r2SCAN predicts that a neutral Pd vacancy in La3Pd4Zn4 in Immm (site 4i at 0 0 0.22, Pd-rich) has a unrelaxed formation energy of 1.86 eV and a change of net moment of 0.0 μB.
r2SCAN+U gives a neutral P vacancy in Ni₂BiBP₂O₁₀ in P2₁/m (μ_P at the P-rich limit) a unrelaxed formation energy of 15.91 eV and a change of net moment of 1 μB.
r2SCAN predicts that a neutral Fe vacancy in Rh₄FeCoS₈ in F-43m (μ_Fe at the Fe-rich limit) has a unrelaxed formation energy of 1.33 eV and a change of net moment of -2 μB.
r2SCAN predicts that a neutral O vacancy in CrLa₂O₆ in C2/c (8f site at (0.0, 0.24, 0.41), O-rich conditions) has a unrelaxed formation energy of 4.29 eV and a change of net moment of 2 μB.
r2SCAN predicts that a neutral Fe vacancy in MoFe4Al3 in P4/mmm (Fe-rich) has a unrelaxed formation energy of 1.15 eV and a change of net moment of 3.5 μB.
r2SCAN gives a neutral Ag vacancy in Zn₅AgCo₂Mg₂ in P4/mbm (μ_Ag at the Ag-rich limit) a unrelaxed formation energy of 1.09 eV and a change of net moment of 0.0 μB.
r2SCAN predicts that a neutral Cd vacancy in GaCdAsS in R3m (μ_Cd at the Cd-rich limit) has a unrelaxed formation energy of 3.54 eV and a change of net moment of 0.0 μB.
r2SCAN gives a neutral Ni vacancy in full-Heusler SnNi₂Sc (μ_Ni at the Ni-rich limit) a unrelaxed formation energy of 0.19 eV and a change of net moment of 0.0 μB.
r2SCAN gives a neutral In vacancy in InNi₂Sc in Fm-3m (μ_In at the In-rich limit) (remark: ends as Ni on In's site beside a vacancy of Ni) a unrelaxed formation energy of 3.59 eV and a change of net moment of 0.0 μB.
r2SCAN predicts that a neutral Cu vacancy in CaCuIn2 in Cmcm (Cu-rich) has a unrelaxed formation energy of 0.67 eV and a change of net moment of 0.0 μB.
r2SCAN gives a neutral Y vacancy in half-Heusler PtYSb (μ_Y at the Y-rich limit) a unrelaxed formation energy of 4.68 eV.
r2SCAN+rVV10 gives a neutral Cd vacancy in Ag2CdSnSe2S2 in Fmm2 (Cd-rich) a unrelaxed formation energy of 3.07 eV and a change of net moment of 0.0 μB.
r2SCAN gives a neutral La vacancy in In₅La₃ in Cmcm (Wyckoff 4c, x = 0, y = 0.14, z = 0.25, lanthanum-rich) a unrelaxed formation energy of 3.09 eV.
r2SCAN predicts that a neutral Al vacancy in AlZnY in P6₃/mmc (μ_Al at the Al-rich limit) has a unrelaxed formation energy of 2.07 eV.
r2SCAN gives a neutral Ge vacancy in Ir₂Y₃Ge₃ in Cmcm (8f site at (0, 0.13, 0.04), Ge-rich conditions) a unrelaxed formation energy of 2.85 eV and a change of net moment of 0.0 μB.
r2SCAN gives a neutral Zn vacancy in AgZnPO4 in P21/c (Zn-rich) (remark: ends as Ag on Zn's site beside a vacancy of Ag) a unrelaxed formation energy of 6.71 eV.
r2SCAN predicts that a neutral Se vacancy in V₅Se₄ in C2/m (4i site at (0.26, 0, 0.19), Se-rich conditions) has a unrelaxed formation energy of 4.05 eV and a change of net moment of 0.1 μB.
r2SCAN predicts that a neutral Ru vacancy in RuLaSi in P4/nmm (μ_Ru at the Ru-rich limit) has a unrelaxed formation energy of 2.52 eV and a change of net moment of 0.0 μB.
r2SCAN predicts that a neutral Mo vacancy in A15 Mo3Ge in Pm-3n (Mo-rich) has a unrelaxed formation energy of 2.31 eV and a change of net moment of 0.0 μB.
r2SCAN predicts that a neutral Gd vacancy in CuGdO₂ in P6₃/mmc (μ_Gd at the Gd-rich limit) has a unrelaxed formation energy of 12.59 eV and a change of net moment of 4.1 μB.
r2SCAN predicts that a neutral Se vacancy in Al₃AgAs₂Se₂ in P-4m2 (μ_Se at the Se-rich limit) has a unrelaxed formation energy of 4.18 eV and a change of net moment of 0.0 μB.
r2SCAN predicts that a neutral Al vacancy in ordered FeGa₀.₂₅Al₀.₇₅ in Pmmm (Wyck. 2s, frac. coords [0.5, 0, 0.25], Al-rich regime) has a unrelaxed formation energy of 2.25 eV and a change of net moment of 0.0 μB.
r2SCAN+rVV10 gives a neutral Ga vacancy in Bi₂GaLa in P6/mmm (μ_Ga at the Ga-rich limit) a unrelaxed formation energy of 1.21 eV.
r2SCAN gives a neutral S vacancy in Nb₃TiS₆ in P6₃22 (μ_S at the S-rich limit) a unrelaxed formation energy of 4.09 eV and a change of net moment of 0.0 μB.
r2SCAN+rVV10 gives a neutral Rb vacancy in MnRb₂S₂ in Ibam (μ_Rb at the Rb-rich limit) a unrelaxed formation energy of 3.12 eV.
r2SCAN gives a neutral O vacancy in NaNdS₂O₈ in P-1 (2i site at (0.25, 0.25, 0.62), O-rich conditions) a unrelaxed formation energy of 3.38 eV and a change of net moment without 4f moments of 0.0 μB.
r2SCAN gives a neutral Mo vacancy in D019 Co₃Mo (μ_Mo at the Mo-rich limit) a unrelaxed formation energy of 3.24 eV and a change of net moment of 2.9 μB.
r2SCAN predicts that a neutral O vacancy in Nb₂SrBa₃O₉ in P6₃/m (Wyck. 6h, x/a = 0.48, y/b = 0.04, z/c = 0.25, O-rich chemical potentials) has a unrelaxed formation energy of 6.07 eV and a change of net moment of 0.0 μB.
r2SCAN gives a neutral Ga vacancy in Mo2GaC MAX phase in P63/mmc (Ga-rich) a unrelaxed formation energy of 1.84 eV and a change of net moment of 0.0 μB.
r2SCAN gives a neutral Ca vacancy in ZnAg₁₁Ca in C2/m (μ_Ca at the Ca-rich limit) a unrelaxed formation energy of 2.83 eV and a change of net moment of 0.0 μB.
r2SCAN predicts that a neutral Zr vacancy in Zr3AlN in Cmcm (site 8f at 0 0.37 0.04, Zr-rich) has a unrelaxed formation energy of 4.21 eV and a change of net moment of 0.0 μB.
r2SCAN predicts that a neutral Al vacancy in Al₃Hf₄ in P6/mmm (μ_Al at the Al-rich limit) has a unrelaxed formation energy of 3.30 eV.